{"compound": "diamond-cubic germanium", "system": "Ru substitutional, at the measured lattice, charge -1, spin 1/2, about C3v symmetry, nucleus: Ge with 4 Ge at 2.44 to 2.45 Å, 10.16 Å from the atom with the most spin, mean of 3 alike", "method": "PBEsol on HSE06 geometries", "remark": "sensitive to the k-mesh; the isotropic part lacks core polarization", "isotropic component of the germanium-73 hyperfine tensor [MHz]": -7.88, "uniaxial part (A∥ − A_iso)/2 of the Ge-73 hyperfine tensor [MHz]": -0.23}
{"compound": "tetragonal germanium oxide", "system": "Ga dopant on a Ge site complexed with an O vacancy, charge 0, spin 1/2, about Cs symmetry, nucleus: Ge with 5 O at 1.86 to 1.93 Å, with the most spin", "method": "PBEsol on HSE06 geometries", "remark": "this charge is never the stable one; the isotropic part lacks core polarization", "isotropic component of the germanium-73 hyperfine tensor [MHz]": -385, "uniaxial part (A∥ − A_iso)/2 of the Ge-73 hyperfine tensor [MHz]": -9.21}
{"compound": "α-quartz SiO2", "space_group": "P3221", "system": "Ge on Si's site next to Hf on Si's site, charge -1, spin 1/2, about C1 symmetry, nucleus: Ge with 4 O at 1.79 to 1.96 Å, part of the defect and with the most spin", "method": "r²SCAN on HSE06 geometries", "remark": "a lower, rearranged state exists; the isotropic part lacks core polarization", "isotropic component of the germanium-73 hyperfine tensor [MHz]": -769, "uniaxial part (A∥ − A_iso)/2 of the Ge-73 hyperfine tensor [MHz]": -16.4}
{"compound": "sapphire (aluminium oxide)", "system": "Ge dopant on an Al site complexed with an O self-interstitial, charge 0, spin 1/2, about C1 symmetry, nucleus: Ge with 6 O at 1.83 to 2.03 Å, part of the defect, 2.77 Å from the atom with the most spin", "method": "HSE06", "remark": "this charge is never the stable one; the isotropic part lacks core polarization", "isotropic component of the germanium-73 hyperfine tensor [MHz]": 8.64, "uniaxial part (A∥ − A_iso)/2 of the Ge-73 hyperfine tensor [MHz]": 0.22}
{"compound": "zincblende Si0.5Ge0.5", "space_group": "F-43m", "system": "interstitial vanadium, an ordered alloy, charge +2, spin 3/2, about Td symmetry, nucleus: Ge with 4 Si at 2.39 to 2.40 Å, 4.91 Å from the atom with the most spin, mean of 4 alike", "method": "PBEsol on HSE06 geometries", "remark": "the isotropic part lacks core polarization", "isotropic component of the germanium-73 hyperfine tensor [MHz]": -3.20, "uniaxial part (A∥ − A_iso)/2 of the Ge-73 hyperfine tensor [MHz]": -0.45}
{"compound": "wurtzite AlN", "space_group": "P63mc", "system": "C on N's site next to Ge on Al's site, charge +1, spin 1/2, about Cs symmetry, nucleus: Ge with 3 N at 1.88 to 1.89 Å and 1 C at 1.89 Å, part of the defect, 1.89 Å from the atom with the most spin", "method": "PBEsol on HSE06 geometries", "remark": "the isotropic part lacks core polarization", "isotropic component of the germanium-73 hyperfine tensor [MHz]": 13.4, "uniaxial part (A∥ − A_iso)/2 of the Ge-73 hyperfine tensor [MHz]": 0.27}
{"compound": "beta-Si3N4", "space_group": "P63/m", "system": "Ge on Si's site next to Mg on Si's site, charge -1, spin 1/2, about Cs symmetry, nucleus: Ge with 4 N at 1.81 to 1.82 Å, part of the defect, 1.82 Å from the atom with the most spin", "method": "DD-PBE0 on HSE06 geometries", "remark": "the isotropic part lacks core polarization", "isotropic component of the germanium-73 hyperfine tensor [MHz]": 15.3, "uniaxial part (A∥ − A_iso)/2 of the Ge-73 hyperfine tensor [MHz]": 0.53}
{"compound": "monoclinic zirconium oxide", "space_group": "P21/c", "system": "Ge dopant on a Zr site complexed with a Mg dopant on a Zr site, charge -1, spin 1/2, about C1 symmetry, nucleus: Ge with 6 O at 1.85 to 2.04 Å, part of the defect, 1.85 Å from the atom with the most spin", "method": "PBEsol on HSE06 geometries", "remark": "this charge is never the stable one; the isotropic part lacks core polarization", "isotropic component of the germanium-73 hyperfine tensor [MHz]": 7.77, "uniaxial part (A∥ − A_iso)/2 of the Ge-73 hyperfine tensor [MHz]": 0.16}